Calculated properties

Calculations on TaHfS2Se2 (Cm) with vdW-DF3-opt1 yield a calculated VBM–CBM gap of 0.00 eV. Calculations on Ir3Nb (P6_3/mmc) with HISS+SOC yield a calculated VBM–CBM gap of 0.00 eV. With HSE06, we obtain for WMoB (P4/nbm) (superlattice with 2/2 periodicity) a calculated VBM–CBM gap of 0.00 eV. With DD-r2SCANH, we obtain for Sn4Ca2Se3S3 (P2/c) (superlattice with 2/2 periodicity) (remark: doubtful: differences from other cells or methods may come from unequal k-meshes, smearings or other settings) a calculated VBM–CBM gap of 0.89 eV. Calculations on Mg2C (Fm-3m) with HSE06 yield a calculated VBM–CBM gap of 1.40 eV. With HSE12s, we obtain for GaAlCu2Sr2N2 (P2_1/m) (superlattice with 2/2 periodicity) a calculated VBM–CBM gap of 0.00 eV. With HSE12s, we obtain for ordered InSe0.5S0.5 (P4/mmm) (superlattice with 3/3 periodicity) a calculated VBM–CBM gap of 0.00 eV. With r2SCAN, we obtain for GaV2C MAX phase a calculated VBM–CBM gap of 0.00 eV. With HSE06, we obtain for Pd8PtBa3 (R-3m) a calculated VBM–CBM gap of 0.00 eV. Calculations on Ta4Pt4SiGe3 (Pm) with BEEF-vdW yield a calculated VBM–CBM gap of 0.00 eV.